Co$_4$Na$_7$O$_{12}$ [C2]
functional: r2SCAN
calculated band gap: 0.0 eV

Ti4Nb3Sn [P4/mmm]
functional: PBE
calculated band gap: 0.0 eV

LiMnP [P4$_2$/mmc]
functional: HSE06+D3
calculated band gap: 1.8 eV

ordered HfI$_{1.5}$Br$_{1.5}$ [Pmmn]
functional: HSE06
calculated band gap: 0.7 eV